DFT results

With PBE, we obtain for LiSiB3 [R-3m] a V/N of 12 Å^3/atom.